{"formula": "MgTi2C", "sg": "R-3m", "case": "N substituting for C, 1 in 7", "xc": "TM", "density of electronic states g(E) within roughly 0.4 eV on either side of the Fermi level [states/eV per atom]": 0.607}
{"formula": "tetragonal La2Rh4AgSb3", "sg": "P-4m2", "case": "neutral La_Rh defect (site 2 of 3), 30-atom cell", "xc": "HSE", "remark": "doubtful: the average over energy may be far from the value at the Fermi level itself, and can even change the other way", "density of electronic states g(E) within roughly 0.4 eV on either side of the Fermi level [states/eV per atom]": 0.396}
{"formula": "orthorhombic Hf2Zr2Al3", "sg": "Cmmm", "case": "neutral Hf_Al defect (site 1 of 2), 28-atom cell", "xc": "GGA-PBEsol", "density of electronic states g(E) within roughly 0.4 eV on either side of the Fermi level [states/eV per atom]": 0.735}
{"formula": "monoclinic Ca2Cu7Al3", "sg": "P2/m", "case": "In_Al defect (next to 2 Al and 6 Cu), 1 in 6", "xc": "HSE", "density of electronic states g(E) within roughly 0.4 eV on either side of the Fermi level [states/eV per atom]": 0.352}
{"formula": "monoclinic VMo3Ge5Si3", "sg": "Pm", "case": "neutral Va_Si defect (next to 3 Ge, 4 Mo, 2 Si and 1 V), 24-atom cell", "xc": "GGA-PBEsol", "density of electronic states g(E) within roughly 0.4 eV on either side of the Fermi level [states/eV per atom]": 0.490}
{"formula": "tetragonal UOTe", "sg": "P4/nmm", "case": "neutral v_U defect, 24-atom cell", "xc": "HSE", "remark": "doubtful", "density of electronic states g(E) within roughly 0.4 eV on either side of the Fermi level [states/eV per atom]": 0.265, "spin polarization near the Fermi level [%]": 6.30}
{"formula": "triclinic CaCuF5", "sg": "P-1", "case": "Na_Ca defect, 1 in 4", "xc": "r²SCAN", "remark": "not the ground state", "density of electronic states g(E) within roughly 0.4 eV on either side of the Fermi level [states/eV per atom]": 0.145, "spin polarization near the Fermi level [%]": 65.22, "largest on-site spin moment [μB]": 1.137}
{"formula": "SiBi3O7", "sg": "P63", "xc": "r²SCAN", "density of electronic states g(E) within roughly 0.4 eV on either side of the Fermi level [states/eV per atom]": 0.385}
{"formula": "rhombohedral Sc3Zr5N8", "sg": "R-3m", "xc": "GGA-PBEsol", "density of electronic states g(E) within roughly 0.4 eV on either side of the Fermi level [states/eV per atom]": 0.268}
{"formula": "monoclinic Pd5Au7", "sg": "C2/m", "xc": "r²SCAN", "density of electronic states g(E) within roughly 0.4 eV on either side of the Fermi level [states/eV per atom]": 0.581}
{"formula": "cubic ScHfPtPd", "sg": "F-43m", "case": "neutral v_Pd defect, 32-atom cell", "xc": "GGA-PBEsol", "density of electronic states g(E) within roughly 0.4 eV on either side of the Fermi level [states/eV per atom]": 0.857}
{"formula": "CuAl7", "sg": "P1", "case": "neutral Al vacancy (next to 11 Al and 1 Cu), 32-atom cell", "xc": "DFT-LDA", "density of electronic states g(E) within roughly 0.4 eV on either side of the Fermi level [states/eV per atom]": 0.349}
{"formula": "orthorhombic Ca6Pt5Au", "sg": "Immm", "case": "neutral O_i defect, 24-atom cell", "xc": "BEEF-vdW", "density of electronic states g(E) within roughly 0.4 eV on either side of the Fermi level [states/eV per atom]": 0.246}
{"formula": "orthorhombic NbAgIn", "sg": "Cmcm", "xc": "r²SCAN", "density of electronic states g(E) within roughly 0.4 eV on either side of the Fermi level [states/eV per atom]": 0.839}
{"formula": "PdNi2S4", "sg": "I41/amd", "case": "neutral Ni vacancy, 28-atom cell", "xc": "HSE", "density of electronic states g(E) within roughly 0.4 eV on either side of the Fermi level [states/eV per atom]": 0.340}
{"formula": "cubic Fe3SnC", "sg": "Pm-3m", "case": "As_Sn defect, 1 in 8", "xc": "GGA-PBEsol", "density of electronic states g(E) within roughly 0.4 eV on either side of the Fermi level [states/eV per atom]": 1.047}